First-principles data

DFT (r2SCAN) gives an O atom (bonded to 2 Ga and 1 Zn at 1.79 to 2.00 Å) in amorphous Ga-Zn-O with Ga:Zn = 5:1 (quenched structure 8, no defects) (remark: such values missed their lab check; a learned potential made the glass) a ¹⁷O quadrupole coupling constant (C_Q) of 5.67 MHz and an asymmetry η_Q of the quadrupole coupling tensor of 0.43.
PBEsol ΔSCF on r2SCAN+rVV10 geometries predicts that a surface Hf atom (bonded to 6 O, and to Br of the adsorbate; 1.1 Å below the adsorbate-free surface's top heavy atom) beside reacted HBr (split into Br (on Hf) and H (on O)) on hydroxylated m-HfO2(001) at a bridging OH coverage of 7.6 nm⁻² (coverage 0.95 × 10¹⁴ cm⁻²) (remark: its lab check passed, but had no case like this; its calibration, in a metal, may not carry over; other products may be lower; less sure for a transition metal in a compound) has an E_B(Hf 4f7/2) (adsorbate-free surface E_vac = 0, calibrated to one experimental line) of 21.31 eV.
HSE06 on r2SCAN geometries gives an O atom (neighbours Zn at 2.00 Å (which has 3 O), Zn at 2.04 Å (4 O), In at 2.12 Å (5 O), In at 2.17 Å (6 O); 2.07 Å from the defect) at an O vacancy holding one H (charge +1; as H on metal; the missing O was bonded to 3 In and 1 Zn; nearest metals In at 2.0 Å, In at 2.3 Å, Zn at 2.6 Å, In at 2.7 Å and In at 3.6 Å) in amorphous In-Zn-O with In:Zn = 1:3 (remark: such values missed their lab check; a learned potential made the glass) a ¹⁷O quadrupole coupling constant (C_Q) of -3.29 MHz and an asymmetry η_Q of the quadrupole coupling tensor of 0.71.
r2SCAN+rVV10 predicts that Ti-doped orthorhombic Pbcn Hf0.25Zr0.75O2 with 3.12% of cation sites doped (fully relaxed, single Zr24Hf7TiO64 SQS) has an effective coordination number of oxygen of 2.9 and an average first-shell bond length of O of 2.086 Å.
hybrid DFT (HSE06) gives C on O's site next to Ca on Al's site in alpha-Al2O3 in R-3c (charge -1, spin 1, about C1 symmetry, nucleus: Al with 5 O at 1.86 to 2.01 Å and 1 C at 1.94 Å, 1.94 Å from the atom with the most spin) (remark: the isotropic part lacks core polarization) an aluminum-27 A-tensor principal value closest to zero of 21.6 MHz, an aluminum-27 A-tensor principal value ranked second by magnitude of 23.0 MHz and a largest-magnitude principal component of A(²⁷Al) of 37.9 MHz.
transition-state theory on ωB97M-V//r2SCAN+rVV10 gives the reaction O-Ni(C5H5)* + H2 → O-NiH* + CpH (co-reactant's ligand exchange; following O-H* + NiCp2 → O-Ni(C5H5)* + CpH; the grafted Ni is bonded to one O of the surface) on SiO2(101) surface (α-cristobalite) bearing 4.9 OH/nm² as single silanols (1.63 nm² supercell) (remark: r2SCAN+rVV10 missed its lab check on barriers; a spin crossing wasn't calculated; the products lie above the transition state) a lg(r/s⁻¹) per free surface site, gas → TS, 1 Torr, 100 °C of -14.6, a lg(r/s⁻¹) per free surface site, gas → TS, 1 Torr, 200 °C of -10.8, a lg(r/s⁻¹) per free surface site, gas → TS, 1 Torr, 300 °C of -8.4 and a lg(r/s⁻¹) per free surface site, gas → TS, 1 Torr, 400 °C of -6.7.
r2SCAN+rVV10 on rev-vdW-DF2 geometries gives an ordered monolayer of the phosphonic acid C6H6F9O3P (R-PO(OH)2 → RPO3H* + ½ H2, R = 1H,1H,2H,2H-perfluorohexyl) on clean rhodium (111) surface (3.22 molecules/nm², 2 per cell) (remark: not checked against measurements) an energy change per molecule on reaction of the gas with the uncoated surface (negative if energy is released) of -2.22 eV and a work function Φ of the uncoated substrate of 5.25 eV.
DFT (r2SCAN) predicts that technetium at a substitutional site in diamond (carbon) (N↑ − N↓ equivalent to 1 μB at q = 0 and 0 μB at q = -1) (remark: such values missed their lab check) has an E(q = 0, R_eq of q = -1) − E(q = 0, R_eq of q = 0) of 0.03 eV, a Huang–Rhys S of the final charge state 0 after a vertical transition at the geometry of charge state -1 of 0.36, an effective harmonic phonon energy of the q = 0 potential energy curve in the 0/-1 configuration coordinate diagram of 90 meV, an E(q = -1, R_eq of q = 0) − E(q = -1, R_eq of q = -1) of 0.03 eV, a Huang–Rhys S of the final charge state -1 after a vertical transition at the geometry of charge state 0 of 0.37 and an effective harmonic phonon energy of the q = -1 potential energy curve in the 0/-1 configuration coordinate diagram of 93 meV.